Calculated properties

1. substrate-free Hf0.5Zr0.5O2 film 8 cation layers thick, cut parallel to the (100) plane of the tetragonal P42/nmc crystal, indexed on a 3.6 × 3.6 × 5.2 Å cell, Hf and Zr in alternate planes, at +3% biaxial strain, bare: r²SCAN+rVV10 (remark: not checked against measurements; it may have no barrier to the lower form; only metastable; the k-mesh can miss a band edge) electron affinity (from the bulk band edge, mean of both faces) 2.23 eV
2. M-phase (P21/c) HfO2 (100) film with 6 layers of metal ions and vacuum on both sides, with 4 H2O taken up on each face per 27 Å² cell: r²SCAN+rVV10 (remark: not checked against measurements; some molecules are loosely bound and turn easily; sensitive to the arrangement of H; the k-mesh can miss a band edge) electron affinity (from the bulk band edge, mean of both faces) 3.18 eV
3. a free-standing (011) film of 8 cation layers cut from polar orthorhombic (Pca21) ZrO2, polar axis c, 1×2 cell, with 1 × (O²⁻ added on the positive face and O²⁻ taken off on the negative face) per 76 Å² cell: one-shot HSE06 on r²SCAN+rVV10 orbitals and geometries (remark: not checked against measurements; the k-mesh can miss a band edge) electron affinity (from the bulk band edge, polarization's positive face) 1.42 eV, electron affinity (from the bulk band edge, polarization's negative face) 1.65 eV